Calculated properties

When an O vacancy in amorphous Ga-Zn oxide (Ga:Zn = 5:1) (174-atom sample no. 6, Fermi level at the conduction band minimum, against ½O2) is calculated with r²SCAN (remark: a learned potential made the glass; not checked against measurements), the defect formation energy at the lowest-energy site, q = +2 is 3.15 eV and the defect formation energy at the lowest-energy site, q = 0 is 2.94 eV.

When a Zn_C center in 3C-carborundum is calculated with HSE06, the closest zinc–silicon distance, charge state 0 is 2.15 Å, the magnitude of the Zn displacement from its lattice site for defect charge 0 is 0.06 Å, the closest zinc–silicon distance, charge state -1 is 2.13 Å and the magnitude of the Zn displacement from its lattice site for defect charge -1 is 0.04 Å.

When Pca21-phase HfO2 doped with 3.12% Y and 3.12% Gd (cation-site basis) and containing 1.56% compensating O vacancies (O-site basis) (stress-free, one Hf30YGdO63 SQS, homogeneous ferroelectric reversal, oxygen shifting across the cation planes via the Pbcm phase) is calculated with PBEsol (remark: the same calculation in r2SCAN+rVV10 missed its lab check; real films switch at far lower fields), the theoretical intrinsic coercivity from the steepest slope of the polarization-reversal path, forward is 18.7 MV/cm and the theoretical intrinsic coercivity from the steepest slope of the polarization-reversal path, backward is 18.5 MV/cm.

We ran CCSD(T)//ωB97X-D3(BJ) on gaseous RuF5 (name: ruthenium pentafluoride) (remark: not checked against measurements; a large triples correction) and found that its vertical IP is 12.76 eV and its adiabatic ionisation energy is 12.22 eV.

When a Si DB (Si2O≡Si•) near the Si(001)/nitrided SiO2/HfO2 interface (0.4 Å into the Si from interface 4, the lower (001) face of Si against SiO2, total charge 0, reaction: Si• + H2 → Si-H + H) is calculated with r²SCAN (remark: one path at one site in one model; the released atom ends up bonded, not free; the same calculation in HSE06 missed its lab check), the initial-state energy, E_IS, with the lone neutral dangling bond and H2 in the gas phase as the energy zero is -0.03 eV and the energy of the separated products relative to the separated reactants is 1.01 eV.

We ran LC-ωPBE-D3(BJ)/SMD//B3LYP-D4 on the aqueous cleavage of the Ge-S bond of GeH2(OH)-SGeH3 (a cluster model of GeS2) by HF (3 further explicit waters, etchant at 1 mol/L, an alternative to the lowest path found, associative path) (remark: this method missed its lab check) and found that its activation free energy at 25 °C (largest rise from the reactants or any earlier minimum) is 73.4 kJ mol⁻¹.

When an O atom (bonded to 1 In, 1 Ga and 1 Zn; 2.78 Å from the defect) at interstitial H (charge -1; as H on metal; nearest metals Zn at 1.7 Å, In at 1.8 Å, Zn at 2.9 Å, In at 3.2 Å and Ga at 3.3 Å) in low-density a-InGaZnO4 model with ρ = 4.75 g·cm⁻³ is calculated with r²SCAN (remark: not checked against measurements; a learned potential made the glass; usually not the lowest form at this charge; without the cell's charged background, about 0.2 eV higher per unit of positive charge; with the core hole its sign may differ), the ΔE_B(O 1s, initial state) with respect to the pristine-film O average is 0.09 eV and the initial-state chemical shift of the O 1s XPS binding energy from the same atom's defect-free value is -0.02 eV.

We ran r2SCAN+rVV10 on one Co atom on free-standing graphene with a divacancy rebuilt as three pentagons and three heptagons (at the transition state for passing through) (remark: the spin state depends on the k-mesh) and found that its m_Hirshfeld(Co) is 0.13 Bohr magnetons and its total magnetization is 0.96 Bohr magnetons.